clean β2(2×4) reconstruction of InAs(001), reaction Zn(C2H5)2(g) → ZnC2H5* + C2H5* (dissociative adsorption) at the two atoms of one dimer (bare As and bare As), dimer in the top layer, surface cell of 2.96 nm² by r2SCAN+rVV10 -> d(Zn–As) at the TS (bond formed) 4.17 Å, d(C–As) at the TS (bond formed) 2.44 Å, TS bond length of the Zn–C bond that is cleaved 2.41 Å, lower bound on the imaginary frequency of the transition state 192 1/cm